LAK on r2SCAN geometries gives an H atom (of a hydroxyl; nearest O at 0.994 and 1.72 Å; its O has In at 2.15 Å (which has 6 O), In at 2.17 Å (5 O), In at 2.40 Å (6 O)) at interstitial H (charge +1; as a hydroxyl; nearest metals In at 2.6 Å, Ga at 2.6 Å, In at 2.7 Å, In at 3.1 Å and In at 3.2 Å) in amorphous In-Ga-Zn-O (In:Ga:Zn = 2:1:3) (remark: such values missed their lab check, which had only other elements; a learned potential made the glass; includes a lasting rearrangement of the glass) a ²H NMR quadrupolar coupling parameter C_Q of 0.205 MHz and an asymmetry parameter η of the electric field gradient tensor of 0.06.
LAK on r2SCAN geometries gives an H atom (of a hydroxyl; nearest O at 0.975 and 2.27 Å; its O has In at 2.21 Å (which has 5 O), In at 2.25 Å (6 O), In at 2.45 Å (6 O)) at interstitial H (charge +1; as a hydroxyl; nearest metals In at 2.6 Å, In at 2.6 Å, In at 2.6 Å, In at 2.7 Å and Zn at 2.8 Å) in amorphous InZnO_x (In/Zn = 2/1) (remark: such values missed their lab check, which had only other elements; a learned potential made the glass; includes a lasting rearrangement of the glass) a ²H NMR quadrupolar coupling parameter C_Q of 0.269 MHz and an asymmetry parameter η of the electric field gradient tensor of 0.03.
HSE06 on r2SCAN geometries gives an H atom (neighbours Zn at 1.57 Å (which has 3 O), Ga at 1.84 Å (4 O); nearest O at 2.32 and 2.50 Å) at an O vacancy holding one H (charge -1; as H on metal; the missing O was bonded to 1 Ga and 3 Zn; nearest metals Zn at 1.7 Å, Ga at 1.7 Å, Zn at 1.8 Å, Zn at 2.1 Å and Zn at 3.7 Å) in amorphous GaZnO_x (Ga/Zn = 1/1) (remark: such values missed their lab check, which had only other elements; a learned potential made the glass; it may ionize in a larger cell; metals trap two of the electrons) a ²H NMR quadrupolar coupling parameter C_Q of 0.068 MHz and an asymmetry parameter η of the electric field gradient tensor of 0.33.
r2SCAN predicts that an H atom (of a hydroxyl; nearest O at 0.969 and 2.30 Å; its O has In at 2.03 Å (which has 4 O), In at 2.17 Å (6 O)) at interstitial H (charge +1; as a hydroxyl; nearest metals In at 2.4 Å, In at 2.4 Å, In at 3.0 Å, Ga at 3.1 Å and Ga at 3.1 Å) in amorphous InGaO_x (In/Ga = 2/1) (remark: such values missed their lab check, which had only other elements; a learned potential made the glass) has a ²H NMR quadrupolar coupling parameter C_Q of 0.285 MHz and an asymmetry parameter η of the electric field gradient tensor of 0.10.